Simulation summary

[SevenNet-0 (machine-learned potential)] body-centered cubic gallium [Im3̄m]: relative energy E_rel (reference: Cmce structure) = 29.25 meV atom⁻¹
[r²SCAN+D3(BJ)] simple cubic arsenic (remark: doubtful: it includes the strain energy of another functional's geometry): relative energy E_rel (reference: Cmce structure) = 99.02 meV atom⁻¹
[PBE+D3(BJ)] orthorhombic tin monoxide (SnO) [Cmce], input geometry: Cmc2_1, No. 36: relative energy E_rel (reference: Cmce structure) = 0.000 meV atom⁻¹
[vdW-DF-cx] alpha-lead(II) oxide (remark: doubtful: the reference from which the result counts may be unsound): relative energy E_rel (reference: Cmce structure) = 16.63 meV atom⁻¹
[WC] SnBi [I-4m2] (remark: doubtful: it includes the strain energy of another functional's geometry): relative energy E_rel (reference: Cmce structure) = 13.08 meV atom⁻¹
[PBE+D3(BJ)] simple cubic bismuth (remark: doubtful: it includes the strain energy of another functional's geometry): relative energy E_rel (reference: Cmce structure) = 3.95 meV atom⁻¹
[PET-MAD-S 1.6 (machine-learned potential)] hexagonal zirconium ditelluride (ZrTe₂) [P6₃/mmc] (remark: doubtful: it includes the strain energy of another functional's geometry): relative energy E_rel (reference: Cmce structure) = 95.36 meV atom⁻¹
[MACE-MPA-0 (machine-learned potential)] alpha-cristobalite silica [P4₁2₁2]: relative energy E_rel (reference: Cmce structure) = -7.94 meV atom⁻¹